| crystal | symmetry | method | number of electrons in occupied 2p states per C atom | band center ε_2p − E_VBM of occupied C states [eV] | number of electrons in occupied 1s states per H atom | band center ε_1s − E_VBM of occupied H states [eV] | number of electrons in occupied 2p states per O atom | band center ε_2p − E_VBM of occupied O states [eV] |
|---|---|---|---|---|---|---|---|---|
| C₅H₄N₆O₄ | Pca2₁ | r2SCAN+rVV10 | 2.4 | -5.10 | 0.6 | -5.04 | 4.2 | -3.98 |